First-principles data

GeSe2S (P3221) by r²SCAN => density 3.13 g/cm³, energy above competing phases 73 meV/atom, cohesive energy 3.16 eV/atom
TaCoAs2 (P63/mmc), (11-23) surface, no spin by r²SCAN => surface energy 1.66 J/m²